scalar-relativistic Hartree-Fock run on isolated neutral F–Cl atom pair, classical trajectories on the repulsive branch of the lowest potential curve found, at the stated c.m. energy (remark: not checked against measurements) finished: σMT(E = 100 eV) = 2.08 Å², σMT(E = 300 eV) = 1.25 Å², σMT(E = 1000 eV) = 0.553 Å², σMT(E = 3000 eV) = 0.220 Å²
PBEsol on rescaled r2SCAN geometries run on MoSi₂ in I4/mmm, No. 139, free-standing (110) nanofilm (thickness 1.13 nm), 5-atomic-layer slab, ordered N adsorption on the top side at a coverage of 5.6 × 10¹⁴ atoms/cm² (remark: not checked against measurements) finished: [E(slab + n N) − E(slab) − (n/2) E(N₂)]/n without ZPE = -0.64 eV